B3LYP-D4/C-PCM gives the third intermediate in the aqueous oxidation of the Ge-Si bond of Ge(OSiH3)3-SiH3 (a cluster model of SiGe under its native oxide) by HO2⁻ (3 further explicit waters, etchant at 1 mol/L, multistep oxidation; at this point: with the bond broken and nothing in its place) an internuclear distance of the scissile Ge–Si bond to the leaving group of 3.926 Å. B3LYP-D4/C-PCM predicts that the third intermediate in the aqueous oxidation of the Ge-Si bond of GeH(OH)2-SiH3 (a cluster model of SiGe) by H2O2 (3 further explicit waters, etchant at 1 mol/L, multistep oxidation; at this point: with the bond broken and nothing in its place) has an internuclear distance of the scissile Ge–Si bond to the leaving group of 5.011 Å. B3LYP-D4/C-PCM gives the 3rd TS for Ge-Si cleavage with NH$_{2}$O⁻(aq) as the etching species and the Ge(SiH$_{3}$)(OH)$_{2}$-SiH$_{3}$ cluster standing in for SiGe (3 further explicit waters, etchant at 1 mol/L, associative path; at this point: H transfer) an internuclear distance of the scissile Ge–Si bond to the leaving group of 4.096 Å and an absolute value of the imaginary frequency of 1106 cm⁻¹. B3LYP-D4/C-PCM predicts that the third intermediate in the aqueous oxidation of the Ge-Si bond of Ge(OH)3-SiH3 (a cluster model of SiGe) by H2O2 (3 further explicit waters, etchant at 1 mol/L, multistep oxidation; at this point: with the bond broken and nothing in its place) has an internuclear distance of the scissile Ge–Si bond to the leaving group of 4.946 Å.